DFT results

interstitial Zr in amorphous WSi2, relaxed from the largest voids, mean over sites | r2SCAN meta-GGA (remark: a learned potential made the glass) | q_Bader(Zr) at the energy minimum: 1.47 e | VB(Zr), relaxed site: 13.5 Å3 | Zr magnetic moment at the energy minimum: 0 μB | nearest-neighbour distance from Zr at its equilibrium position: 2.64 angstrom